First-principles data

[RPBE on r2SCAN geometries] interstitial Al in amorphous Ni₆₀Nb₄₀, relaxed from the largest voids, mean over sites (remark: the same calculation in r2SCAN missed its lab check; a learned potential made the glass; single hops understate the barrier to diffusion): energy barrier of the most facile single hop = 1.48 eV
[RPBE on r2SCAN geometries] interstitial Cu in amorphous Ru₃₇Ta₃₇N₂₆, relaxed from the largest voids, mean over sites (remark: the same calculation in r2SCAN missed its lab check; a learned potential made the glass; single hops understate the barrier to diffusion): energy barrier of the most facile single hop = 1.07 eV, formation energy of the saddle-point configuration of the lowest-barrier hop, with μ_Cu = E(bulk Cu) = 2.24 eV